When Si: silicon with 1 F, 3 Si and 1 H added, in charge state +2, structure 7d4bfc is calculated with PBEsol, the energy difference ΔE with respect to the starting configuration is 0.06 eV.